Simulation summary

- N4O2Zr5 [C2/m]: DFT (r2SCAN) formation energy -2.22 eV/atom
- BaPtSn [P213]: DFT (r2SCAN) formation energy -0.96 eV/atom
- BaPdHf7O16 [P1]: r2SCAN0 formation energy -3.48 eV/atom
- BiGa7Si8O28 [P1]: DFT (r2SCAN) formation energy -2.50 eV/atom
- Ag3Ga3Hg2Te8 [P-4]: r2SCAN+rVV10 formation energy -0.26 eV/atom
- Cs2F5Mn [P4/mmm]: r2SCAN+U formation energy -3.01 eV/atom
- Ba8SnW16O51(TeO3)7 [Cm]: DFT (r2SCAN) formation energy -2.30 eV/atom
- AgS2 [Pa-3]: r2SCAN+rVV10 formation energy -0.10 eV/atom
- Pd2S3 [Pmmn]: r2SCAN+rVV10 formation energy -0.31 eV/atom
- Bi4O18Si5Zr [Pm]: DFT (r2SCAN) formation energy -2.47 eV/atom
- yavapaiite-type BaMoO8P2: r2SCAN+U formation energy -2.70 eV/atom
- Ba8O24VZr7 [I4/mmm]: r2SCAN0 formation energy -3.58 eV/atom
- CdO5Sn2 [Cmcm]: hybrid DFT (HSE06) formation energy -1.47 eV/atom
- Ca3Ag2Zn2P4 [P-3m1]: r2SCAN+rVV10 formation energy -0.82 eV/atom
- zinc oxysulfate [C2/c]: r2SCAN+rVV10 formation energy -1.60 eV/atom; vs observed: Zn3O(SO4)2 (phase not stated): formation enthalpy -2320.4 kJ/mol, or -1.7178 eV/atom (298 K)
- La35LuMo6O72 [P1]: DFT (r2SCAN) formation energy -3.44 eV/atom
- Ir2MgY2 [P4/mbm]: DFT (r2SCAN) formation energy -0.68 eV/atom
- Au2Bi3 [P63/mmc]: r2SCANh formation energy 0.03 eV/atom
- Au2Zr [I4/mmm]: DFT (r2SCAN) formation energy -0.63 eV/atom
- ClLi4N [R-3m]: DFT (r2SCAN) formation energy -1.01 eV/atom
- Al5Co6Nb [Cmmm]: DFT (r2SCAN) formation energy -0.47 eV/atom
- AsBa3P2 [P-62m]: r2SCAN+rVV10 formation energy -1.25 eV/atom
- Cu8Mg4Ge4AsTe15 [Cm]: HSEsol formation energy -0.34 eV/atom
- SbSe4Te [P2/m]: r2SCAN+D4 formation energy -0.08 eV/atom
- NbCu3 [Pmmn]: DFT (r2SCAN) formation energy 0.08 eV/atom
- Ag8Ga4Sr [I4/mmm]: r2SCAN+rVV10 formation energy -0.14 eV/atom
- HfPt5Si [P4/mmm]: DFT (r2SCAN) formation energy -1.03 eV/atom
- CuKTe [P63/mmc]: hybrid DFT (HSE06) formation energy -0.76 eV/atom
- o-triiron boride: DFT (r2SCAN) formation energy -0.16 eV/atom
- BiSe3Y6 [P21/m]: DFT (r2SCAN) formation energy -1.38 eV/atom
- NiO6Pt3 [Cmmm]: r2SCAN+U formation energy -0.82 eV/atom
- InSb3Se6 [R3m]: r2SCAN+rVV10 formation energy -0.37 eV/atom